[DFT (r2SCAN)] a-La0.6Nb0.4O1.9 (remark: a learned potential made the glass): static relative permittivity = 22.1
[DFT (r2SCAN)] amorphous Ge25Te45Se30 (remark: a learned potential made the glass): static relative permittivity = 16.5
[DFT (r2SCAN)] a-Sb26Se14Si18Te42 (remark: a learned potential made the glass): static relative permittivity = 18.9
[DFT (r2SCAN)] a-Ge0.25Se0.75 (remark: a learned potential made the glass): static relative permittivity = 8.15
[DFT (r2SCAN)] a-SiOxNy (N/(N+O) = 0.3) (remark: a learned potential made the glass): static relative permittivity = 5.02
[DFT (r2SCAN)] amorphous Ta50Ti37Pb13 oxide (remark: a learned potential made the glass): static relative permittivity = 22.4
[DFT (r2SCAN)] amorphous Si oxynitride with 23% N (remark: a learned potential made the glass): static relative permittivity = 4.55
[DFT (r2SCAN)] a-Ga0.52Mg0.25Zn0.15Ge0.08O1.34 (remark: a learned potential made the glass): static relative permittivity = 11.7
[DFT (r2SCAN)] amorphous Ge42S38Te20 (remark: a learned potential made the glass): static relative permittivity = 14.6
[DFT (r2SCAN)] a-Ge40S36Se24 (remark: a learned potential made the glass): static relative permittivity = 11.7
[DFT (r2SCAN)] a-Si0.61Ga0.39O1.805 (remark: a learned potential made the glass): static relative permittivity = 5.66
[DFT (r2SCAN)] a-Si0.48B0.27Mg0.25O1.615 (remark: a learned potential made the glass): static relative permittivity = 4.93
[DFT (r2SCAN)] a-HfOxNy (N/(N+O) = 0.05) (remark: a learned potential made the glass): static relative permittivity = 19.3
[DFT (r2SCAN)] a-Ge25Se45Te30 (remark: a learned potential made the glass): static relative permittivity = 11.9
[DFT (r2SCAN)] a-Sb41Se50Te9 (remark: a learned potential made the glass): static relative permittivity = 29.2
[DFT (r2SCAN)] a-Si0.85B0.15OxNy (N/(N+O) = 0.58) (remark: a learned potential made the glass): static relative permittivity = 6.16